{"formula": "Pt3MoSe6Te2", "sg": "Pmm2", "xc": "rev-vdW-DF2", "D(E) averaged from about 0.4 eV below to about 0.4 eV above EF [states/eV per atom]": 0.618}